DFT results

| crystal | space group | case | theory | remark | result |
|---|---|---|---|---|---|
| gaseous Hf(NHtBu)(OMe)3 | - | name: (tert-butylamido)trimethoxohafnium | B2GP-PLYP-D3(BJ)//ωB97X-D3(BJ) | not checked against measurements | vertical ionization energy 8.01 eV; adiabatic ionization energy 7.44 eV |
| amorphous indium gallium zinc oxide with an atomic ratio of In:Ga:Zn = 1:2:1 | - | O atom (bonded to 1 In and 2 Ga at 1.83 to 2.08 Å), defect-free, quenched sample 6 | r2SCAN with semicore states | such values missed their lab check; a learned potential made the glass | NQCC C_Q for ¹⁷O 4.91 MHz |
| amorphous ternary oxide containing gallium and zinc in a mole ratio of 1 to 1 | - | O atom (bonded to 2 Ga and 1 Zn; 2.67 Å from the defect) (the lower in coupling of 2 such) at an O vacancy (charge 0; the missing O was bonded to 3 Ga; nearest metals Ga at 1.6 Å, Ga at 1.7 Å, Ga at 2.4 Å, Zn at 3.0 Å and Zn at 3.4 Å) | HSE06 on r2SCAN geometries | such values missed their lab check; a learned potential made the glass | NQCC C_Q for ¹⁷O 6.10 MHz |
| Ag | #225 | diffusion of Ag-site Al via Ag vacancies, path: the lowest for long-range travel | DFT (PBEsol) | a rival form or path lies close; this method missed its lab check | migration volume ΔV<sub>m</sub> = ∂E<sub>m</sub>/∂P 2.3 Å³; strain derivative of the migration barrier for biaxial strain in the (111) plane (tensile positive), minimum over orientations -24 meV/%; highest slope of migration energy vs. tensile biaxial strain in the (111) plane among hop orientations -5 meV/%; lowest (signed) strain coefficient of the migration energy among orientations, under uniaxial tension along [100] -50 meV/%; upper limit over orientations of the slope of hopping barrier versus tensile strain, uniaxial loading along [100] 21 meV/% |
| 4H-SiC(000-1) surface terminated by one F on every topmost C atom | - | etch step F(g) → F (on its neighbour Si), with the surface's C-Si parted (the first reaction of F• near the C-Si back bond of (*Si)3CF), 0.98 nm² cell | r2SCAN+rVV10 | on the hexagonally stacked one of this polytype's two terraces | Si-F separation at the saddle point (bond formed in the reaction) 3.26 Å; lower bound on the imaginary-mode wavenumber of the transition state 81 1/cm |
| rock-salt PbSe | Fm-3m | Sn on Se's site | r2SCAN+rVV10 with HSE06 band edges | a further charge may be stable; a charge may not be stable; this method missed its lab check | maximum stable charge state 4 e |
| the aqueous cleavage of the Si-H bond of SiH(NH2)2-H (a cluster model of hydrogen-rich nitride or polysilazane) by water | - | 3 further explicit waters, in pure water, associative path | ωB97M-V/C-PCM//B3LYP-D4 | this method missed its lab check; the change with temperature is unreliable; another path, with a much lower barrier, may be taken instead | common logarithm of the transition-state theory (TST) rate per bond per second in pure water at 80 °C 0.3; common logarithm of the transition-state theory (TST) rate per bond per second in pure water at 160 °C 1.2 |
| diffusion of the pair of substitutional Ni and a vacancy on Al sites along the (112)[1-10] symmetric tilt grain boundary in θ-CuAl2 | - | - | RPBE | not checked against measurements; the defect's lowest form includes an antisite, and might come apart | defect segregation energy with respect to bulk CuAl<sub>2</sub> (negative = bound) -2.00 eV |
| AlH<sub>2</sub>Cl adsorbate on NiAl(100), Al-terminated | - | - | r2SCAN+rVV10//rev-vdW-DF2 | the same calculation in rev-vdW-DF2 missed its lab check | adsorption energy (negative values indicate binding) -2.98 eV; reaction energy of formation from solid aluminum, gaseous HCl and gaseous H<sub>2</sub> -3.08 eV |
| bixbyite In2O3 | Ia-3 | Ga on In's site next to a vacancy of In, on the In site with 6 O neighbours at a mean 2.18 Å and the In site with 6 O neighbours at a mean 2.19 Å, net spin 1 μB at charge -2 and 0 μB at charge -3, in a metastable form at charge -2 | HISS | one charge is never the lowest (negative U) | ΔQ in the one-dimensional configuration coordinate diagram (-2/-3) 3.12 amu^½ Å; largest single-atom relaxation between charge states -2 and -3 0.18 Å |
| t-phase HfO<sub>2</sub> (space group P42/nmc) with 6.25 cation% La and 3.12 cation% W | - | stress-free, one quasi-random Hf29La2WO64 cell | DFT (r2SCAN) | not checked against measurements; the tetragonal cell is distorted, and is tetragonal only on average | orientationally averaged ε<sub>∞</sub> 4.75 |
| amorphous indium gallium zinc oxide with an atomic ratio of In:Ga:Zn = 3:2:1 | - | 24 Ga atoms, defect-free, quenched sample 6 | r2SCAN with semicore states | such values missed their lab check; a learned potential made the glass | average magnitude of the ⁷¹Ga quadrupole coupling constant C_Q over all Ga atoms 17.4 MHz; mean absolute ⁷¹Ga quadrupolar coupling constant C_Q over the 18 sites coordinated by 4 O atoms 17.4 MHz; mean absolute ⁷¹Ga quadrupolar coupling constant C_Q over the 5 sites coordinated by 5 O atoms 15.4 MHz |